According to r²SCAN, an interstitial H atom adjacent to N-site F (H_i–F_N) in wurtzite GaN (No. 186) (charge state +1) has a q_Bader(N) averaged over 3 atoms 3.2 Å from the defect center of -1.60 e, a Bader charge of one N atom 3.3 Å from the defect center of -1.61 e, a Bader charge of one N atom 3.4 Å from the defect center of -1.60 e, a q_Bader(N) averaged over 2 atoms 3.5 Å from the defect center of -1.60 e and a Bader charge of one Ga atom 3.5 Å from the defect center of 1.63 e. At the r2SCAN on r2SCAN+rVV10 geometries level, an N atom (in C4H10N; bonded to 2 C, and to Si of the surface) of reacted SiH2(NEt2)2 (split into C4H12NSi (on O) and C4H10N (on Si)) on dehydrated a-SiO2 surface carrying free OH groups (1.4 per nm²) alongside strained, exposed Si atoms (surface coverage 0.69 nm⁻²) (remark: one small patch, and a learned potential made the glass; the surface is metastable, as it has a lower form; other products may be lower) shows a Bader atomic charge q(N) in the electronic ground state of -1.60 e, a Q_Bader of N (final state, incl. core-hole charge) of -1.35 e and a number of electrons gained by the adsorbate on core-hole formation from Bader analysis, which overestimates the charge transfer of 0.17. According to r²SCAN, an interstitial H atom adjacent to Si-site C (H_i–C_Si) in β-N4Si3 (charge state +1) has a Bader charge of one N atom 1.5 Å from the defect center of -1.81 e, a Bader charge of one N atom 1.7 Å from the defect center of -1.99 e, a Bader charge of one N atom 1.8 Å from the defect center of -1.85 e, a Bader charge of one N atom 2.0 Å from the defect center of -1.81 e, a Bader charge of one Si atom 2.5 Å from the defect center of 3.06 e and a Bader charge of one N atom 2.8 Å from the defect center of -2.30 e. According to r2SCAN on r2SCAN+rVV10 geometries, an N atom (in C9H24HfN3; bonded to 2 C and Hf, and to Al of the surface; one of 2 alike) of the adsorbed product of the step Hf(NEtMe)4 → Hf(NEtMe)3* + NEtMe* on clean α-Al2O3(0001) slab (surface coverage 0.73 nm⁻²) (remark: the product may have lower forms) has a Bader atomic charge q(N) in the electronic ground state of -1.45 e, a Q_Bader of N (final state, incl. core-hole charge) of -1.29 e and a number of electrons gained by the adsorbate on core-hole formation from Bader analysis, which overestimates the charge transfer of 0.18. According to r2SCAN on r2SCAN+rVV10 geometries, an N atom (in C6H18HfN3; bonded to 2 C and Hf, and to Mo of the surface; one of 2 alike) of the adsorbed product of the step Hf(NMe2)4 → Hf(NMe2)3* + NMe2* on bare Mo(110) (coverage 0.89 per nm²) (remark: the product may have lower forms) has a Bader atomic charge q(N) in the electronic ground state of -1.27 e, a Q_Bader of N (final state, incl. core-hole charge) of -1.22 e, a number of electrons gained by the adsorbate on core-hole formation from Bader analysis, which overestimates the charge transfer of 0.68 and a max–min spread in initial-state N 1s chemical shifts among like atoms of 0.08 eV. According to r2SCAN (VASP), interstitial N atom at a coherent twin interface on the (111) plane of Al (No. 225) has a Q_Bader(N), lowest-energy fault site of -2.5 e, a d_min(N–Al) at the minimum-energy site in the fault of 1.851 angstrom, a QTAIM charge of N at a site remote from the fault of -2.5 e, a shortest N–Al bond length far from the fault of 1.849 angstrom and a relaxation volume at a bulk-like site far from the fault plane of 11.6 Å3. At the r2SCAN on r2SCAN+rVV10 geometries level, an N atom (bonded to 2 C and Si, and to Zr of the surface; one of 2 alike) of intact adsorbed SiMe2(NMe2)2 on (-111)-oriented monoclinic ZrO2 after surface hydroxylation (4.5 × 10¹⁴ OH/cm² in bridging sites) (surface coverage 0.75 nm⁻²) (remark: a bond of the surface opens) shows a Bader atomic charge q(N) in the electronic ground state of -1.49 e, a Q_Bader of N (final state, incl. core-hole charge) of -1.30 e, a number of electrons gained by the adsorbate on core-hole formation from Bader analysis, which overestimates the charge transfer of 0.14 and a max–min spread in initial-state N 1s chemical shifts among like atoms of 0.10 eV. According to r2SCAN on r2SCAN+rVV10 geometries, an N atom (bonded to N and O) of intact adsorbed N2O on amorphous HfO2 with 6.7 OH per nm² (coverage 0.84 per nm²) (remark: one small patch, and a learned potential made the glass; less sure, as electrons probably drifted into a level that the hole pulls down) has a Q_Bader of N (final state, incl. core-hole charge) of -0.35 e and a number of electrons gained by the adsorbate on core-hole formation from Bader analysis, which overestimates the charge transfer of 0.51.